Calculated properties

* Mg3HgS2Se2 (space group R3m, No. 160): evGW0@PBEsol computed band gap Eg 2.18 eV
* LaAuZn2Si (space group Imm2, No. 44): PET-MAD-S 1.6 (machine-learned potential) enthalpy of formation -0.61 eV/atom
* CsLiFeS2 (space group Cmme, No. 67), 120-degree spiral spin configuration: WC largest local spin magnetic moment μ_spin 2.815 μB, ΔE vs. the FM-start solution 69.48 meV per Fe atom
* RhCo3 (space group P-6m2, No. 187), uniaxial strain ∥ [0001]: +0.5%: r2SCAN+rVV10 total magnetic moment per atom 1.49 μB per atom
* Al2BN2As (space group P3m1): r2SCAN-L atomic volume 12.4 Å³ per atom
* BeCd3SeTe3 (space group Amm2): DFT-HSE06 computed minimum direct band gap 1.753 eV, directional harmonic mean hole mass ⟨1/mh*⟩⁻¹ 0.268 m_e
* ScNi4Zn (space group F-43m, No. 216): DFT-HSE06 (remark: doubtful: it includes the strain energy of another functional's geometry) enthalpy of formation -0.35 eV/atom
* FeCoPdNi (space group P2/m, No. 10), (001)-plane biaxial strain: -0.5%: CHGNet 0.3.0 (machine-learned potential) strain energy Es 0.484 meV atom⁻¹, average of the two in-plane principal stresses (tension taken as positive) -1.312 GPa
* PbIn2O4 (space group Fd-3m, No. 227): DFT-HSE06 atomic volume 15.2 Å³ per atom
* Lu2SeO5 (space group Aem2, No. 39), fixed Bi2SeO5 cell: r2SCAN+rVV10 (remark: doubtful) directional harmonic mean hole mass ⟨1/mh*⟩⁻¹ 2.745 m_e
* CdSnO2 (space group Pmm2, No. 25), at 8 gigapascals: HISS computed band gap Eg 1.04 eV
* Ti3VSe3Te5 (space group P3m1): DFT-HSE06 largest local spin magnetic moment μ_spin 1.446 μB
* V6WCr (space group P4/mmm): SevenNet-l3i5 (machine-learned potential) atomic volume 13.5 Å³ per atom
* GaAl7Sb2As6 (space group Pm): GW (G0W0@r2SCAN) computed minimum direct band gap 1.589 eV
* ZrPt2Se5Te (space group Cm): r2SCAN+rVV10 directional harmonic mean hole mass ⟨1/mh*⟩⁻¹ 0.755 m_e
* AuInGeSe4 (space group I-4), on the lattice of AgInGeSe4: WC (remark: doubtful: the gap is so narrow that the bands may be inverted) electron band mass 0.04 m_e